2H-MoS2 (P63/mmc), C on S's site next to Re on Mo's site, 2H polytype, at the measured lattice, charge 0, Cs symmetry, local vibrational mode: the highest of 3 by HSE => harmonic wavenumber 606 cm⁻¹
Ge(111) with a full monolayer of H in on-top sites, band of the antisymmetric C-H stretch of CH3 bonded to N (the lower in wavenumber of 2 such; 9 modes per cell) at the reacting site after the step Ge-H* + Hf(NMe2)4 → Ge-Hf(NMe2)3* + HNMe2, 1.2 nm² per periodic cell by GGA-PBEsol (remark: the product may have lower forms) => harmonic band position averaged over modes with intensities as weights 2923 cm⁻¹